Simulation summary

[HSE06 on r2SCAN geometries] amorphous In-Ga-Zn oxide (In:Ga:Zn = 1:2:1), O atom (bonded to 2 In and 2 Zn; 3.99 Å from the defect) at an O vacancy with one H 2.3 Å away (charge -1; as H on metal; the missing O was bonded to 1 In, 2 Ga and 1 Zn; the metals nearest to the vacant site are Ga at 1.6 Å, In at 1.7 Å, Ga at 2.5 Å, Zn at 2.6 Å and In at 3.7 Å) (remark: such values missed their lab check; a learned potential made the glass; metals trap two of the electrons, and in HSE06 such forms are almost never as stable as charge +1): quadrupole coupling C_Q of ¹⁷O = -1.78 MHz